Computed values

Compound  Symmetry  Case  Theory  Result
Li<sub>3</sub>CoTa<sub>2</sub>O<sub>8</sub> (lithium cobalt tantalum oxide)  C2/m  -  the Bethe-Salpeter equation (on r2SCAN's bands)  binding energy of the lowest singlet exciton by the Bethe-Salpeter equation 2.021 eV; height of the first bright exciton above the lowest singlet 1874 meV; separation of the lowest singlet from the first that isn't dark 1689 meV; total oscillator strength of the first bright exciton 0.12 per nm³; best-polarised oscillator strength of the first bright exciton 0.3 per nm³; height of the lowest singlet exciton above the lowest triplet 649.0 meV
ZrMg<sub>2</sub>Dy<sub>4</sub>GeO<sub>12</sub>  P-1  gap: G0W0  the Bethe-Salpeter equation (on r2SCAN's bands)  binding energy of the lowest singlet exciton by the Bethe-Salpeter equation 1.026 eV; height of the first bright exciton above the lowest singlet 0.000 meV; separation of the lowest singlet from the first that isn't dark 0.000 meV; total oscillator strength of the first bright exciton 0.12 per nm³; best-polarised oscillator strength of the first bright exciton 0.4 per nm³; height of the lowest singlet exciton above the lowest triplet 150.9 meV
Cs3SbF6  R3  gap: G0W0  the Bethe-Salpeter equation (on r2SCAN's bands)  binding energy of the lowest singlet exciton by the Bethe-Salpeter equation 2.014 eV; height of the first bright exciton above the lowest singlet 0.000 meV; separation of the lowest singlet from the first that isn't dark 0.000 meV; total oscillator strength of the first bright exciton 1.26 per nm³; best-polarised oscillator strength of the first bright exciton 3.8 per nm³; height of the lowest singlet exciton above the lowest triplet 978.6 meV
TiOBr<sub>2</sub>  Imm2  -  the Bethe-Salpeter equation (on r2SCAN's bands)  binding energy of the lowest singlet exciton by the Bethe-Salpeter equation 0.645 eV; height of the lowest singlet exciton above the lowest triplet 38.4 meV; best-polarised oscillator strength of the first bright exciton 0.3 per nm³; total oscillator strength of the first bright exciton 0.11 per nm³; separation of the lowest singlet from the first that isn't dark 295 meV; height of the first bright exciton above the lowest singlet 295 meV
Y2RhTa3O6F12  P-3  -  the Bethe-Salpeter equation (on r2SCAN's bands)  binding energy of the lowest singlet exciton by the Bethe-Salpeter equation 4.424 eV; height of the lowest singlet exciton above the lowest triplet 607.1 meV; separation of the lowest singlet from the first that isn't dark 3924 meV
beta-TeO<sub>2</sub>  -  -  the Bethe-Salpeter equation (on r2SCAN's bands)  binding energy of the lowest singlet exciton by the Bethe-Salpeter equation 0.229 eV; height of the first bright exciton above the lowest singlet 218 meV; separation of the lowest singlet from the first that isn't dark 218 meV; height of the lowest singlet exciton above the lowest triplet 69.4 meV
SnF<sub>3</sub> (tin fluoride)  C2/c  -  the Bethe-Salpeter equation (on r2SCAN's bands)  binding energy of the lowest singlet exciton by the Bethe-Salpeter equation 1.045 eV; height of the lowest singlet exciton above the lowest triplet 698.6 meV; best-polarised oscillator strength of the first bright exciton 8.0 per nm³; total oscillator strength of the first bright exciton 2.68 per nm³; separation of the lowest singlet from the first that isn't dark 142 meV; height of the first bright exciton above the lowest singlet 142 meV
KNb<sub>3</sub>O<sub>8</sub> (potassium niobium oxide)  Cmcm  gap: G0W0  the Bethe-Salpeter equation (on r2SCAN's bands)  binding energy of the lowest singlet exciton by the Bethe-Salpeter equation 0.863 eV; height of the first bright exciton above the lowest singlet 336 meV; separation of the lowest singlet from the first that isn't dark 151 meV; total oscillator strength of the first bright exciton 1.46 per nm³; best-polarised oscillator strength of the first bright exciton 4.4 per nm³; height of the lowest singlet exciton above the lowest triplet 38.6 meV
B<sub>3</sub>ON<sub>2</sub>F  Pnma  -  the Bethe-Salpeter equation (on r2SCAN's bands)  binding energy of the lowest singlet exciton by the Bethe-Salpeter equation 1.360 eV; height of the lowest singlet exciton above the lowest triplet 164.6 meV; best-polarised oscillator strength of the first bright exciton 20.7 per nm³; total oscillator strength of the first bright exciton 6.91 per nm³; separation of the lowest singlet from the first that isn't dark 65 meV; height of the first bright exciton above the lowest singlet 65 meV
BPH<sub>4</sub>  Pmn2<sub>1</sub>  -  the Bethe-Salpeter equation (on r2SCAN's bands)  binding energy of the lowest singlet exciton by the Bethe-Salpeter equation 1.146 eV; height of the first bright exciton above the lowest singlet 16 meV; separation of the lowest singlet from the first that isn't dark 16 meV; total oscillator strength of the first bright exciton 11.78 per nm³; best-polarised oscillator strength of the first bright exciton 35.3 per nm³; height of the lowest singlet exciton above the lowest triplet 290.0 meV
AgMg<sub>2</sub>AlS<sub>4</sub> (silver magnesium aluminum sulfide)  I-42m  -  the Bethe-Salpeter equation (on r2SCAN's bands)  binding energy of the lowest singlet exciton by the Bethe-Salpeter equation 0.205 eV; height of the lowest singlet exciton above the lowest triplet 63.2 meV; best-polarised oscillator strength of the first bright exciton 1.4 per nm³; total oscillator strength of the first bright exciton 0.46 per nm³; separation of the lowest singlet from the first that isn't dark 0.000 meV; separation of the first bright exciton from the lowest singlet 0.000 meV
K<sub>2</sub>SrCr<sub>2</sub>O<sub>8</sub> (potassium strontium chromium oxide)  R-3m  -  the Bethe-Salpeter equation (on r2SCAN's bands)  binding energy of the lowest singlet exciton by the Bethe-Salpeter equation 2.677 eV; height of the first bright exciton above the lowest singlet 354 meV; separation of the lowest singlet from the first that isn't dark 354 meV; height of the lowest singlet exciton above the lowest triplet 462.7 meV
PdRb<sub>6</sub>Ge<sub>4</sub>Cl<sub>24</sub>  C2/m  -  the Bethe-Salpeter equation (on r2SCAN's bands)  binding energy of the lowest singlet exciton by the Bethe-Salpeter equation 2.388 eV; separation of the lowest singlet from the first that isn't dark 1972 meV; height of the lowest singlet exciton above the lowest triplet 547.1 meV
O3-CoNaO<sub>2</sub>  -  -  the Bethe-Salpeter equation (on r2SCAN's bands)  binding energy of the lowest singlet exciton by the Bethe-Salpeter equation 1.406 eV; height of the first bright exciton above the lowest singlet 845 meV; separation of the lowest singlet from the first that isn't dark 845 meV; total oscillator strength of the first bright exciton 0.15 per nm³; best-polarised oscillator strength of the first bright exciton 0.4 per nm³; height of the lowest singlet exciton above the lowest triplet 668.1 meV
InY<sub>3</sub>O<sub>4</sub>Br<sub>2</sub>  P4/mmm  gap: G0W0  the Bethe-Salpeter equation (on r2SCAN's bands)  binding energy of the lowest singlet exciton by the Bethe-Salpeter equation 0.228 eV; separation of the lowest singlet from the first that isn't dark 228 meV; height of the lowest singlet exciton above the lowest triplet 0.200 meV
WInYBaO<sub>6</sub>  R3m  -  the Bethe-Salpeter equation (on r2SCAN's bands)  binding energy of the lowest singlet exciton by the Bethe-Salpeter equation 0.396 eV; height of the lowest singlet exciton above the lowest triplet 111.5 meV; best-polarised oscillator strength of the first bright exciton 0.8 per nm³; total oscillator strength of the first bright exciton 0.77 per nm³; separation of the lowest singlet from the first that isn't dark 191 meV; separation of the first bright exciton from the lowest singlet 191 meV
Ti(NH<sub>3</sub>)<sub>2</sub>(CH<sub>4</sub>)F<sub>4</sub>·H<sub>2</sub>O  P1  gap: G0W0  the Bethe-Salpeter equation (on r2SCAN's bands)  binding energy of the lowest singlet exciton by the Bethe-Salpeter equation 3.043 eV; height of the first bright exciton above the lowest singlet 1414 meV; separation of the lowest singlet from the first that isn't dark 0.000 meV; height of the lowest singlet exciton above the lowest triplet 244.4 meV
BC20BrF14  P-1  -  the Bethe-Salpeter equation (on r2SCAN's bands)  binding energy of the lowest singlet exciton by the Bethe-Salpeter equation 1.636 eV; height of the lowest singlet exciton above the lowest triplet 766.7 meV; best-polarised oscillator strength of the first bright exciton 0.5 per nm³; total oscillator strength of the first bright exciton 0.15 per nm³; separation of the lowest singlet from the first that isn't dark 0.000 meV; height of the first bright exciton above the lowest singlet 0.000 meV
CaCs<sub>2</sub>GeCl<sub>6</sub>  Fm-3m  gap: G0W0  the Bethe-Salpeter equation (on r2SCAN's bands)  binding energy of the lowest singlet exciton by the Bethe-Salpeter equation 0.765 eV; height of the first bright exciton above the lowest singlet 0.000 meV; separation of the lowest singlet from the first that isn't dark 0.000 meV; total oscillator strength of the first bright exciton 5.69 per nm³; best-polarised oscillator strength of the first bright exciton 5.7 per nm³; height of the lowest singlet exciton above the lowest triplet 1072.2 meV
PtRb<sub>6</sub>Ge<sub>2</sub>O<sub>2</sub>S<sub>6</sub>  P-1  -  the Bethe-Salpeter equation (on r2SCAN's bands)  binding energy of the lowest singlet exciton by the Bethe-Salpeter equation 1.405 eV; height of the lowest singlet exciton above the lowest triplet 394.6 meV; separation of the lowest singlet from the first that isn't dark 1045 meV
NdTaO4  P2/c  -  the Bethe-Salpeter equation (on r2SCAN's bands)  binding energy of the lowest singlet exciton by the Bethe-Salpeter equation 1.188 eV; height of the first bright exciton above the lowest singlet 472 meV; separation of the lowest singlet from the first that isn't dark 0.000 meV; total oscillator strength of the first bright exciton 1.24 per nm³; best-polarised oscillator strength of the first bright exciton 3.7 per nm³; height of the lowest singlet exciton above the lowest triplet 174.5 meV
NbSbO4  C2/c  -  the Bethe-Salpeter equation (on r2SCAN's bands)  binding energy of the lowest singlet exciton by the Bethe-Salpeter equation 0.315 eV; height of the first bright exciton above the lowest singlet 0.000 meV; separation of the lowest singlet from the first that isn't dark 0.000 meV; total oscillator strength of the first bright exciton 1.55 per nm³; best-polarised oscillator strength of the first bright exciton 4.7 per nm³; height of the lowest singlet exciton above the lowest triplet 41.6 meV
H<sub>2</sub>Se<sub>4</sub>O<sub>9</sub>  P1  -  the Bethe-Salpeter equation (on r2SCAN's bands)  binding energy of the lowest singlet exciton by the Bethe-Salpeter equation 1.568 eV; height of the first bright exciton above the lowest singlet 0.000 meV; separation of the lowest singlet from the first that isn't dark 0.000 meV; total oscillator strength of the first bright exciton 2.43 per nm³; best-polarised oscillator strength of the first bright exciton 7.3 per nm³; height of the lowest singlet exciton above the lowest triplet 514.7 meV
HfTi<sub>2</sub>SnO<sub>7</sub> (hafnium titanium tin oxide)  Cm  gap: G0W0  the Bethe-Salpeter equation (on r2SCAN's bands)  binding energy of the lowest singlet exciton by the Bethe-Salpeter equation 0.469 eV; separation of the first bright exciton from the lowest singlet 221 meV; separation of the lowest singlet from the first that isn't dark 221 meV; total oscillator strength of the first bright exciton 0.19 per nm³; best-polarised oscillator strength of the first bright exciton 0.6 per nm³; height of the lowest singlet exciton above the lowest triplet 10.6 meV